At the harmonic transition-state theory on rev-vdW-DF2 level, Ir(hexafluoroacetylacetonate)* + O* → Ir* + CF<sub>3</sub>C(O)<sub>2</sub>CHC(CF<sub>3</sub>)O* on Ir(100) (hfac: hexafluoroacetylacetonate) (remark: this method missed its lab check on barriers; only an estimate, as no saddle converged) shows a log10 of the forward rate constant in s⁻¹ (200 °C, per site at unit coverages) of -1.7, a log10 of the forward rate constant in s⁻¹ (300 °C, per site at unit coverages) of 1.0, a log10 of the forward rate constant in s⁻¹ (400 °C, per site at unit coverages) of 2.8 and a log10 of the backward rate constant in s⁻¹ (300 °C, per site at unit coverages) of 5.4.
According to harmonic transition-state theory on RPBE//rev-vdW-DF2, the reaction HCOOH* → COOH* + H* on Rh(211) precovered with 9.4 CO per nm² (1.07 nm² cell) (remark: the barrier may be too high, as the path starts above the reactants' lowest state; the reactant is unbound in this method, so this means little) has a log10 of the forward rate constant in s⁻¹ (200 °C) of 0.8, a log10 of the forward rate constant in s⁻¹ (300 °C) of 2.8 and a log10 of the forward rate constant in s⁻¹ (400 °C) of 4.2.
According to harmonic transition-state theory on r²SCAN+rVV10//rev-vdW-DF2, the reaction Ru(CH2CHCHCH2)(PhEt)* → Ru(CH2CHCHCH2)* + PhEt* on Ru(0001) precovered with 1.3 PhEt per nm² (1.59 nm² cell, PhEt: ethylbenzene) (remark: the same calculation in rev-vdW-DF2 missed its lab check on clean surfaces' barriers; an adsorbate's ring lies on the surface, and has nearly left its metal; an earlier saddle may be higher; may be too fast, as any rise to the separated fragments isn't counted) has a log10 of the forward rate constant in s⁻¹ (200 °C) of 11.1, a log10 of the forward rate constant in s⁻¹ (300 °C) of 11.4 and a log10 of the forward rate constant in s⁻¹ (400 °C) of 11.6.